intermetallic YCdIn2 (space group C2/m) by HSEsol+SOC → calculated band gap 0.00 eV
intermetallic CdPtAl5 (space group P4/mmm) by r2SCAN → calculated band gap 0.00 eV
Zn4Mg3S5Se2 (space group R3m) by HSEsol → calculated band gap 2.91 eV
SrAgAsO4 (space group Cmcm), on the lattice of CaAgAsO4 by HSE06 → calculated band gap 3.10 eV
SrWO4 (strontium tungsten oxide) (space group Cmc21) by PBE0 → calculated band gap 4.24 eV
AgInRuH6 (silver indium ruthenium hydride) (space group P312) by DD-PBE0 → calculated band gap 1.44 eV
MgV2S6 (magnesium vanadium sulfide) (space group C2/m) by HSE06 → calculated band gap 1.45 eV
Nb2CrMn (space group Fm-3m) by HSE06 → calculated band gap 0.00 eV